AlF3 [Cmmm] by r2SCAN + spin-orbit coupling => valence spin splitting 0.00 meV, valence spin splitting coefficient α 0.00 eV Å, conduction spin splitting 0.00 meV, conduction spin splitting coefficient α 0.00 eV Å
copper cobalt titanium sulfide (Cu₂CoTi₃S₈) [R3̄m] by DFT-r2SCAN => quadrupole coupling size (Co) 5.55 MHz, highest NQR line (Co) 1.19 MHz, field gradient Vzz (Ti) -1.58 ×10²¹ V/m², field gradient's asymmetry (Ti) 0.61, quadrupole coupling size (Ti) 9.44 MHz, highest NQR line (Ti) 1.94 MHz
MnS2 [Fd-3m] by DFT-r2SCAN => colour CIELAB (L*) 72, colour CIELAB (a*) 0.00, colour CIELAB (b*) 6, colour CIELAB (C*) 6
Ti₄CoRh₃ intermetallic [P4/mmm] by DFT-r2SCAN => absorption of a small sphere in water (400 to 700 nm) 11 μm²/μm³, absorption of a small sphere in water (700 to 1350 nm) 5.5 μm²/μm³